crystal & system & theory & remark & result \\
\hline
the reaction Ti(N(CH3)2)3* → Ti(N(CH3)2)2* + N(CH3)2* on Si/Ti-terminated Ti5Si3(0001) & - & harmonic transition-state theory on RPBE//rev-vdW-DF2 & the program warned about an electronic state & log10 k$_{fwd}$ (s⁻¹) at 200 °C 11.0; log10 k$_{fwd}$ (s⁻¹) at 300 °C 11.5; log10 k$_{fwd}$ (s⁻¹) at 400 °C 11.8; log10 k$_{b}$ (s⁻¹ per site, unit coverages) at 300 °C 10.0 \\
bare hexagonal La$_{2}$O$_{3}$(0001) & etch step *LaBr2 + HBr(g) → *LaBr2-Br + H (on 1 O), where Br is shared with La (HBr splitting its H-Br bond; once the site has reacted with 2 HBr), 1.20 nm² cell & HSE06-D3(BJ)//r2SCAN+rVV10 & the saddle may be that of another motion & theoretical transition-state bandgap of the thin slab with surface states 4.98 eV \\